Compound  Space group  System  Functional  Remark  Result
monoclinic PbCdS2  Cm  -  PBE  -  shortest center-to-vertex distance in the Pb coordination polyhedron 2.913 Å; d_max from Pb to its first coordination shell 3.022 Å
monoclinic PbSi2Ge3  Cm  -  PBEsol  -  shortest center-to-vertex distance in the Pb coordination polyhedron 2.628 Å; d_max from Pb to its first coordination shell 2.700 Å
Pb3Ti2SnO9  Pm  -  PBE  -  shortest center-to-vertex distance in the Pb coordination polyhedron 2.456 Å; d_max from Pb to its first coordination shell 2.953 Å
monoclinic Pb4Cd4S7Se  Cm  -  PBEsol  -  shortest center-to-vertex distance in the Pb coordination polyhedron 2.796 Å; d_max from Pb to its first coordination shell 3.224 Å
monoclinic PbSi5  C2/m  -  PBEsol  -  shortest center-to-vertex distance in the Pb coordination polyhedron 2.602 Å; d_max from Pb to its first coordination shell 2.644 Å
monoclinic Pb4S2SeTe  P2/m  -  PBE  -  shortest center-to-vertex distance in the Pb coordination polyhedron 2.998 Å; d_max from Pb to its first coordination shell 3.208 Å
tetragonal Pb2Sn2TeSSe2  P4/mmm  (100) plane strained biaxially by +1.5%  r2SCAN  doubtful  shortest center-to-vertex distance in the Pb coordination polyhedron 2.865 Å
monoclinic PbGa2O4  Cc  -  PBE  -  shortest center-to-vertex distance in the Pb coordination polyhedron 2.308 Å; d_max from Pb to its first coordination shell 2.437 Å